Calculated properties

At the r2SCAN, quasi-harmonic to first order level, elpasolite Rb2NaGaF6 shows a direction-averaged linear expansion coefficient α_L(300 K) computed with the r2SCAN functional of 27.3 10⁻⁶/K, an average Grüneisen parameter at 300 K (r2SCAN) of 1.53 and an isochoric temperature derivative of pressure at 300 K from r2SCAN of 3.78 MPa/K.